Within HSE06-D3(BJ)//r2SCAN+rVV10, the reaction B-O-H* + SiCl4 → B-O-SiCl3* + HCl (next cycle's ligand exchange; following O-H* + BCl3 → O-BCl2* + HCl and then O-BCl2* + H2O → O-BCl(OH)* + HCl and then O-BCl(OH)* + H2O → O-B(OH)2* + HCl; the grafted B is bonded to one O of the surface) on α-cristobalite SiO2(101) with 4.9 single silanols per nm² (1.63 nm² cell) (remark: not checked against measurements) is found to have a pre-reaction adsorption energy (negative = energetically favorable) of -0.52 eV, a final-state energy with the by-product desorbed, referenced to the isolated reactants of -0.12 eV, an energy of reaction ΔE_r at the most favourable site studied (reactants and products both separated) of -0.28 eV, an energy of the adsorbed products relative to the separated reactants, prior to desorption of -0.56 eV and a desorption energy of the gaseous byproduct of 0.44 eV.